Simulation summary

Within PBEsol, N at the [1-10]-tilt Σ3 (112) coherent twin boundary in body-centered cubic W (areal solute density 1.36 atoms/nm²) (remark: the same calculation in r2SCAN missed its lab check) is found to have a segregation energy at the most stable site, relative to the most stable site in bulk W (negative = bound) of -1.82 eV.